Computed values

Within PET-OMAD-S (machine-learned potential), orthorhombic intermetallic Ru2PtPdNi4 (Pmm2) (+1% biaxial strain in the (010) plane) is found to have a ΔE vs. the undeformed cell of 2.291 meV per atom and a half-trace of the in-plane stress tensor (compression negative) of 2.940 GPa.

CrHfF6 (R-3) was studied in PBEsol, where its volume equals 16.6 Å^3/atom.

Within HSE06, monoclinic Ca5MgTe5S (Cm) (+1.5% biaxial strain in the (100) plane) is found to have a computed minimum direct energy gap of 2.784 eV, a direction-averaged hole mass mh (harmonic mean) of 0.392 m0, a ΔE vs. the undeformed cell of 3.038 meV per atom and a half-trace of the in-plane stress tensor (compression negative) of 1.099 GPa.

tetragonal intermetallic HfTi5Sn4 (P4/m) was studied in HSE03, where its computed bandgap energy equals 0.00 eV.